Computed values

Calculations on OsNbSb (Pnma) with DFT (r2SCAN) yield a bulk elastic modulus of 168 GPa.
Calculations on Zn2NH2F3 (Cmcm) with DFT (r2SCAN) yield a bulk elastic modulus of 23 GPa.
With DFT (r2SCAN), we obtain for MoTcGe2Si2 (P21/c) a bulk elastic modulus of 190 GPa.
With r²SCAN+rVV10, we obtain for Pb2MgSe3 (P21/m) a bulk elastic modulus of 56 GPa.
Calculations on Tb5ZrN6 (C2/m) with DFT (r2SCAN) yield a bulk elastic modulus of 186 GPa.
With DFT (r2SCAN), we obtain for CuNi2Ti (P63/mmc) a bulk elastic modulus of 159 GPa.
Calculations on terbium pyrogermanate (P41212) with DFT (r2SCAN) yield a bulk elastic modulus of 150 GPa.
Calculations on AlAu2Sc (P63/mmc) with DFT (r2SCAN) yield a bulk elastic modulus of 128 GPa.